First-principles data

[r2SCAN+rVV10 on r2SCAN geometries] extra Ge atom in OSG (SiCOH) in which one quarter of the bridges are CH2, charge 0, mean over cells' lowest sites (remark: not checked against measurements; the glass is a bond-switching model): solution energy (against bulk Ge) = 1.97 eV, solution energy (against a free Ge atom) = -2.09 eV